Computed values

[r²SCAN+rVV10] Ag3Ho2CsTe5 (space group Cmcm, no. 63): maximum phonon frequency = 155 cm⁻¹, frequency of the uppermost LO branch as q → 0 = 155 cm⁻¹, ⟨ωph⟩ = 89 cm⁻¹, first-moment Debye temperature = 172 K, max. phononic bandgap width = 0 cm⁻¹, phonon zero-point energy EZP = 16.6 meV/atom
[hybrid DFT (HSE06)] Ca2Al(SO4)2ClF2·4H2O (space group I4/m, no. 87): high-frequency dielectric constant ε∞ = 2.30, refractive index = 1.52, Δn = 0.056, below-bandgap Fresnel reflectance = 0.042, electronic polarisability = 22.4 Å³ per formula unit